DFT results

1. MoCrC (P3m1), neutral Cr vacancy, 27-atom cell, from the pure elements: PET-OMat-S (machine-learned potential) E<sub>form</sub> 2.64 eV